DFT results

Within HSE06, calcium substituting for hafnium in a-Hf33.33O66.67 (at.%) (site-averaged) (remark: this method missed its lab check; a learned potential made the glass) is found to have an E_t − E_V, vertical transition -1 → -2 of 2.87 eV and a vertical charge transition level below the CBM, charge -1 to -2 of 2.79 eV. R-3 BaSnF6(11-20) on R3m Sb2TeSe2(0001) was studied in r²SCAN+rVV10, where its potential step due to the interface dipole equals 0.18 eV.